First-principles data

ωB97M-V//ωB97X-D3(BJ) gives the gas-phase dissociative electron attachment e⁻ + SiMe3I → SiMe3⁻ + I (remark: not checked against measurements) a thermochemical threshold at 0 K of 2.62 eV.

r2SCAN+rVV10 gives an unsupported 8-cation-layer Hf0.5Zr0.5O2 (100) slab cleaved from the tetragonal P42/nmc phase (clean (2×1) surface unit cell, Hf planes alternating with Zr planes, indexed to a 3.6 × 3.6 × 5.2 Å bulk cell) (remark: not checked against measurements; it may have no barrier to the lower form; only metastable) a mean Bader charge of the cations in cation layer 7 from the higher-vacuum-level face of 2.65 e and a mean Bader charge of the cations in cation layer 8 from the higher-vacuum-level face of 2.60 e.

rev-vdW-DF2 gives Cp adsorbed on Al/Ni-terminated NiAl(110) a shortest interfacial C–Ni bond, adsorbate C to surface Ni of 2.16 Å, a shortest interfacial C–Al bond, adsorbate C to surface Al of 2.15 Å and a d_max(C-C) within the adsorbate of 1.48 Å.

rev-vdW-DF2 predicts that SiH2F2 on Si-terminated TaSi2(10-12) (remark: this method missed its lab check) has a ΔE_ads (negative for stable adsorption) of -0.81 eV and an energy of formation from HF(g), SiH4(g) and H2(g) of -3.28 eV.

DFT-r2SCAN predicts that an O atom (bonded to 2 In and 1 Zn; 2.90 Å from the defect) at an O vacancy holding one H (charge -1; as H on metal; the missing O was bonded to 2 In, 1 Ga and 1 Zn; nearest metals In at 1.8 Å, In at 1.9 Å, In at 2.7 Å, In at 3.3 Å and Ga at 3.6 Å) in amorphous oxide with a metal composition of In:Ga:Zn = 5:1:3 (remark: not checked against measurements; a learned potential made the glass; it may ionize in a larger cell; metals trap two of the electrons, and in HSE06 such forms are almost never as stable as charge +1; without the cell's charged background, about 0.2 eV higher per unit of positive charge; with the core hole its sign may differ) has an initial-state contribution to the O 1s binding energy shift from the average over O atoms in the defect-free film of -0.37 eV and an O 1s binding energy shift without final-state effects, relative to the same atom in the absence of the defect of 0.39 eV.

rev-vdW-DF2 predicts that the reaction CH3CHCHC* → CH3CCHC* + H* on Ru(10-11) (remark: this method missed its lab check) has an intrinsic activation energy of the surface step, from the adsorbed reactant of 0.32 eV.

DFT-r2SCAN gives an O atom (bonded to 1 In and 3 Zn; 2.87 Å from the defect) at an O vacancy (charge +2; the missing O was bonded to 1 In and 3 Zn; nearest metals In at 2.1 Å, Zn at 2.3 Å, Zn at 2.7 Å, Zn at 3.1 Å and Zn at 3.2 Å) in amorphous ternary oxide containing indium and zinc in a mole ratio of 1 to 3 (remark: not checked against measurements; a learned potential made the glass; without the cell's charged background, about 0.2 eV higher per unit of positive charge; with the core hole its sign may differ) an initial-state contribution to the O 1s binding energy shift from the average over O atoms in the defect-free film of 0.27 eV and an O 1s binding energy shift without final-state effects, relative to the same atom in the absence of the defect of 0.33 eV.

rev-vdW-DF2 gives the reaction SiH4* → SiH3* + H* on Si-terminated tetragonal MoSi2(112) precovered with 16.9 Si per nm² (1.24 nm² cell) (remark: this method missed its lab check on clean surfaces' barriers; the layer has a lower arrangement that the search missed; the surface itself rearranges; counts from the reactant's rearranged layer; it binds differently on the clean surface) a change in transition-state energy from the clean surface, with both energies relative to the gas of -0.13 eV.

optB88-vdW on rev-vdW-DF2 geometries gives an ordered monolayer of the carboxylic acid C13H10O2 (R-COOH → RCOO* + H*, R = biphenyl-4-yl, H* on a surface anion) on adsorbate-free monoclinic HfO2(-111) surface (4.58 molecules per square nanometre, with 2 in the computational cell) (remark: not checked against measurements) a ΔE_rxn per molecule (vs uncoated surface + gas, negative if favourable) of -3.10 eV.

DFT-r2SCAN predicts that Ti at the Σ11 (113)[1-10] symmetric tilt grain boundary in bcc Mo (substituting for Mo, 3.04 solute atoms per nm²) has a smallest distance between an titanium atom and any molybdenum atom of 2.65 Å, a titanium solute charge by Bader partitioning of 1.31 e and a change in grain boundary normal expansion with respect to the clean boundary of 0.03 Å.

DFT-HSE06 gives polar orthorhombic (space group No. 29) HfO2 co-substituted with Al (12.5% of cation sites) and Ce (6.25% of cation sites) plus compensating O-site vacancies (3.12% of O sites) (0 GPa, Hf26Al4Ce2O62 quasirandom supercell, single configuration) (remark: the polar phase is strongly distorted) a mean static dielectric constant at fixed strain of 25.8, an εa at fixed strain (static, long axis) of 20.6, a clamped static relative permittivity along b of 25.3 and an ε33^S (static, polar axis c) of 31.7.

transition-state theory on r2SCAN+rVV10 predicts that RuO4 adsorbed on a full inhibitor layer of 1,3-dimethylimidazol-2-ylidene (bound by IMe → C5H7N2* + ½ H2; 3.4 per nm²) on clean Cu(111) (supercell area 1.48 nm², p_gas = 10 Pa) (remark: not checked against measurements; the inhibitors move aside, over an unknown barrier; with estimated vibrations) has a log10 of the equilibrium fractional coverage by the intact molecule at 250 °C, ignoring reactions of 0.0.

r2SCAN+rVV10 gives polar orthorhombic (Pca21) Hf0.5Zr0.5O2 with B on 12.5% of the cation sites and compensating vacancies on 3.12% of the O sites (zero pressure, single Hf14Zr14B4O62 SQS realization, uniform (no nucleation or domain walls) switching via Pbcm with through-plane O displacement past the cations) a mean displacement of the anion sublattice relative to the cation sublattice of 0.846 Å and an average effective charge carried by an anion during switching of -2.01 e.

RPBE gives Ti2AlN MAX phase (remark: not checked against measurements) an electron-phonon mass enhancement parameter λ of 0.273, a λtr (∥ a) of 0.285, a transport electron-phonon coupling constant λtr along c of 0.283 and an ω_log of 33.5 meV.

unimolecular rate theory on r2SCAN-D4//PBE0-D3(BJ) predicts that gaseous Mo(PhEt)2 (10 Pa in 100 Pa of N2, PhEt: ethylbenzene) (remark: the same calculation in ωB97M-V missed its lab check on main-group rates) has a log10 of an upper bound on the summed rates of all one-step unimolecular decomposition channels in s⁻¹ at 100 °C of -19.8, a log10 of an upper bound on the summed rates of all one-step unimolecular decomposition channels in s⁻¹ at 200 °C of -11.4, a log10 of an upper bound on the summed rates of all one-step unimolecular decomposition channels in s⁻¹ at 300 °C of -5.9, a log10 of an upper bound on the summed rates of all one-step unimolecular decomposition channels in s⁻¹ at 400 °C of -2.1 and a T at which k_uni,max = 0.01 s⁻¹ (upper bound, all one-step unimolecular decomposition channels) of 405 °C.

DFT-r2SCAN predicts that the fcc Cu(111) / 4 atomic planes of rock-salt ZrN(001) / fcc Cu(111) junction (listed from the bottom up, matched at 15:8:15 surface cells, strained by up to 1.7%, close-packed rows parallel, the two leads aligned) (remark: an idealized interface) has a Bader charge transfer per unit area, bottom Cu (positive when this Cu donates electrons) of -2.7 e/nm², an areal Bader charge density of the ZrN of 5.5 e/nm² and a net Bader charge of the upper Cu normalised to interface area of -2.8 e/nm².